Calculated properties

[PET-OMAD-S+D3(BJ) (machine-learned potential)] ordered In0.4Ga0.6P0.6As0.4 (#8): formation energy = -0.24 eV/atom
[PBEsol] MgHf2O5 (Cmcm), +0.5% biaxial strain in the (010) plane: longest distance from Hf to its first shell of neighbours = 2.222 Å, strain normal to the (010) plane = -0.401 %
[rev-vdW-DF2] ordered Sn0.5Ge0.5O (#129), uniaxial strain ε = +3% along [110]: lowest optical phonon at the zone centre (negative if imaginary) = -102.2 cm⁻¹
[MACE-MPA-0 (machine-learned potential)] orthorhombic Mo2C, under biaxial strain of +1% in the (001) plane: energy relative to the unstrained cell = 3.574 meV/atom, mean in-plane stress, positive in tension = 4.581 GPa